Computed values

1. bare C54-phase TiSi₂(001), tetrakis(dimethylamido)hafnium adsorbed on a full inhibitor layer of acetylacetone (enol) (bound by Hacac → C5H7O2* + H*; 2.6 per nm²), less one molecule per cell,, cell footprint 1.57 nm²: r2SCAN+rVV10 (remark: not checked against measurements; the slab has a lower form) E_ads of the molecule (negative = bound) -2.41 eV